* Sn4TaTi (I4/mcm): r²SCAN electrons per atom (filled shells, Ti 3d) 2.8, band centre from the Fermi level (filled shells, Ti 3d) -1.38 eV, electrons per atom (filled shells, Ta 5d) 4.3, band centre from the Fermi level (filled shells, Ta 5d) -1.82 eV, electrons per atom (filled shells, Sn 5s) 1.4, band centre from the Fermi level (filled shells, Sn 5s) -7.12 eV
* Zr6C4As (Cmcm): r²SCAN plasma frequency 2.50 eV, rms Fermi velocity 4.57 ×10⁵ m/s, resistivity times mean free path 37.3 ×10⁻¹⁶ Ω m², lowest plasma frequency 1.44 eV, highest plasma frequency 2.91 eV, resistivity times mean free path along best axis 27.0 ×10⁻¹⁶ Ω m²
* SnMn3Br8 (R-3m): r2SCAN+U+rVV10 mean electron effective mass 2.70 electron masses
* AuKCl2 (R-3m): r2SCAN+rVV10 energy above hull 122 meV/atom, cohesive energy 3.06 eV/atom, density 3.57 g/cm³, formation energy with spin-orbit coupling -1.205 eV/atom
* C4H12AgCsN2O8S4 (C2/c): r2SCAN+SOC valence spin splitting 0.00 meV, valence spin splitting coefficient α 0.00 eV Å, conduction spin splitting 0.00 meV, conduction spin splitting coefficient α 0.00 eV Å
* GaPtRh2Sc4 (R-3m): r²SCAN states at Fermi level with spin-orbit coupling 0.46 per eV per atom
* VSn2KF8 (P-1): HSE calculated band gap 3.45 eV
* ThTl3F7 (Cmcm): r²SCAN electrons per atom (filled shells, Th 5f) 0.5, band centre from the valence band top (filled shells, Th 5f) -3.52 eV, electrons per atom (filled shells, F 2p) 5.5, band centre from the valence band top (filled shells, F 2p) -3.22 eV
* PtNi (Pmma): r²SCAN elastic constant (C11) 373 GPa, elastic constant (C12) 165 GPa, elastic constant (C13) 121 GPa, elastic constant (C22) 355 GPa, elastic constant (C23) 175 GPa, elastic constant (C33) 337 GPa
* CoScAs2 (P4/nmm): r²SCAN volume 16.3 Å³ per atom
* Ga3Y2 (Cmcm): r²SCAN bulk modulus 77 GPa
* CsKSeO3 (P-3m1): r2SCAN shifted to the HSE06 gap refractive index at 589 nm (across c) 1.73, refractive index at 589 nm (along c) 1.64
* Ga3Co2Hf (P6/mmm): r²SCAN interband ε2 (0.5 eV) 51, interband ε2 (0.75 eV) 36, interband ε2 (1 eV) 30, interband ε2 (1.25 eV) 30, interband ε2 (1.5 eV) 28, interband ε2 (2 eV) 17
* GaMn2O4 (P4122): r2SCAN+U calculated band gap 1.44 eV
* In8AuY2 (P4/mmm): r²SCAN states at the Fermi level per eV per atom of its element (Y 4d) 0.49, states at the Fermi level per eV per atom of its element (Au 5d) 0.11, states at the Fermi level per eV per atom of its element (In 5s) 0.10, states at the Fermi level per eV per atom of its element (In 5p) 0.25
* NaLiBaSn (F-43m): r²SCAN electrons per atom (filled shells, Ba 5p) 6.0, band centre from the Fermi level (filled shells, Ba 5p) -14.36 eV, electrons per atom (filled shells, Sn 5s) 1.7, band centre from the Fermi level (filled shells, Sn 5s) -6.69 eV, electrons per atom (filled shells, Sn 5p) 4.3, band centre from the Fermi level (filled shells, Sn 5p) -1.33 eV